compound; symmetry; system; theory; remark; result
Tl2RhF6; Fm-3m; -1% strain applied along the [110] axis; r²SCAN; -; net magnetization 0.1 Bohr magnetons per atom
Nb2Os; P-3m1; -; GGA-PBEsol; -; V/N 16 A^3/atom
Fe7Co2Al3; Immm; Immm configuration, 33% heteroatomic pairs; HSE; doubtful: it includes the strain energy of another functional's geometry; heat of formation -0.2 eV/atom
CdPbAs2; I-42d; -; GGA-PBEsol; -; V/N 29 A^3/atom
CdSnBe2Te4; C2; -; HSE; doubtful: the result may have an error that comes from the set-up or the analysis; threshold energy for strong absorption (10 per micrometer) 1.787 eV
WMo2O8; P-3m1; (001)-plane biaxial strain: +2%; HSE; -; theoretical VBM–CBM gap 0.0 eV
ZrMoSn2S8; C2/m; -; GGA-PBEsol; -; V/N 22 A^3/atom
Ti3C2As; P63/mmc; biaxially strained by -3% in the (10-10) plane, cell otherwise fixed; HSE; -; theoretical VBM–CBM gap 0.0 eV
AlHf2NbO8; I-4m2; (001)-plane biaxial strain: -1.6%; HSE; -; "theoretical minimum direct band gap 4.074 eV; median optical transition energy E_med 10.38 eV; energy relative to the unstrained structure 8.058 meV atom⁻¹; average in-plane stress (σ_xx + σ_yy)/2 (tensile > 0) -6.545 GPa"
LuNbSe4; C2/c; -; WC; doubtful: it includes the strain energy of another functional's geometry; heat of formation -1.1 eV/atom
Ca4AgSnN2; Amm2; +1.2% uniaxial strain along [001]; PET-OMAD-S (machine-learned potential); -; "energy relative to the unstrained structure 0.618 meV atom⁻¹; uniaxial normal stress (compression negative) 0.753 GPa"
Sn2Cr3Te8; C2/m; -; MACE-MPA-0 (machine-learned potential); -; V/N 30 A^3/atom